{"compound": "TiN(100) (clean surface)", "system": "trimethylgallium adsorbed on a full inhibitor layer of aniline (bound by aniline → C6H6N* + ½ H2; 4.5 per nm²), cell footprint 1.78 nm²", "method": "transition-state theory on rev-vdW-DF2//r²SCAN+rVV10", "remark": "not checked against measurements; with estimated vibrations", "log10 of the rate constant for non-dissociative desorption in s⁻¹ at 150 °C": 12.9}
{"compound": "amorphous HfO2 with 6.7 OH per nm²", "system": "reaction [C4H9S]* + HfCpCl3 → Cl* + [C4H9S]Hf(C5H5)Cl2 (HfCpCl3 = trichloro(cyclopentadienyl)hafnium) at a full inhibitor layer of butanethiol (bound by BuSH + OH* → C4H9S* + H2O; 3.3 per nm²), 1.19 nm² cell", "method": "r²SCAN+rVV10", "remark": "not checked against measurements; in the adsorbed product the ligand only bridges to the surface; one patch of a glass that a learned potential made", "adsorbed-product state energy with respect to the isolated reactants [eV]": -0.56}
{"compound": "bare W(110)", "system": "reaction C4H12NSi* → CH3* + C3H9NSi* at a full inhibitor layer of bis(dimethylamino)dimethylsilane (bound by SiMe2(NMe2)2 → SiC4H12N* + C2H6N*; 1.3 per nm²), 1.48 nm² cell", "method": "optB88-vdW//r²SCAN+rVV10", "remark": "r2SCAN+rVV10 missed its lab check on layers' densities and losses; the products may lie far above their lowest places", "ΔE_rxn to the adsorbed products [eV]": 0.49}
{"compound": "a-SiO2 (4.1 OH/nm²)", "system": "reaction O-H* + Y(MeCp)3 → O-Y(MeCp)2* + MeCpH (Y(MeCp)3 = tris(methylcyclopentadienyl)yttrium) at a full inhibitor layer of (dimethylamino)trimethylsilane (bound by SiMe3(NMe2) + H* → SiC3H9* + C2H7N; 2.8 per nm²), supercell area 1.45 nm², p_gas = 10 Pa", "method": "transition-state theory on optB88-vdW//r²SCAN+rVV10", "remark": "not checked against measurements; a product has no bond to the surface, and might desorb; a spectator ligand has slipped on or left its metal; one patch of a glass that a learned potential made; other bonds change too; the slab has a lower form; with estimated vibrations", "log10 of the reverse rate constant in s⁻¹ at 250 °C": 6.6}